Randomly placed Cu atoms on Zr sites in ZrN [Fm-3m] (12.0 per 100 lattice sites, or 24% of the Zr sites) was studied in LDA on PBEsol geometries (remark: the lattice partly rebuilt itself on relaxing; not fully relaxed), where its DOS at EF equals 0.17 states/(eV atom). Within LDA on PBEsol geometries, W36Si54C10 (amorphous) (melted and then quenched) (remark: a learned potential made the glass) is found to have a density of states at the Fermi energy N(EF) of 0.39 states/(eV atom). Within RPBE on rescaled r2SCAN geometries, a suspended (101)-oriented film, 0.75 nm in thickness, of copper dialuminide (CuAl2) [I4/mcm] (12-atomic-layer slab, Al-terminated on both sides, unrelaxed spacing of 0.34 Å to the subsurface Cu layer, ordered N adlayer of 4.3 atoms/nm² on the top surface) (remark: partly reconstructed from the ideal cut) is found to have an electronic density of states D(EF) per atom of the conducting material of 0.261 states/(eV atom). Within PBEsol, randomly distributed substitutional As on Mo sites in molybdenum (Mo) [Im-3m] (defect-to-lattice-site ratio 3.0:100) is found to have a DOS at EF of 0.58 states/(eV atom). A free-standing [110] nanowire (d = 0.57 nm) of purple plague (AuAl2) [Fm-3m] (modeled as a periodic Al4Au2 cell of 6 atoms) was studied in PBEsol on rescaled r2SCAN geometries (remark: partly reconstructed from the ideal cut; run without spin, though it may be magnetic), where its DOS at EF equals 0.364 states/(eV atom). Within r2SCAN on PBEsol geometries, disorder due to antisite defects in molybdenum disilicide (MoSi2) [I4/mmm] (S = 0.50, where S = 1 is full order and S = 0 a random alloy, magnetic moments started ferromagnetic) (remark: run without spin, though such a defect may be magnetic; the lattice partly rebuilt itself on relaxing; a cell changed shape, which a film might not allow; this functional tends to overestimate metals' moments; relaxed without spin) is found to have a DOS at EF of 0.34 states/(eV atom) and an energy per atom relative to the perfect crystal of 0.456 eV per atom. A free-standing [110] nanowire (d = 0.77 nm) of Al3Os2 [I4/mmm] (modeled as a periodic Al9Os6 cell of 15 atoms) was studied in PBEsol on rescaled r2SCAN geometries, where its DOS at EF equals 0.939 states/(eV atom). amorphous Ru65Nb35 (melt-quenched) was studied in LDA on PBEsol geometries (remark: a learned potential made the glass), where its density of states at the Fermi energy N(EF) equals 0.92 states/(eV atom).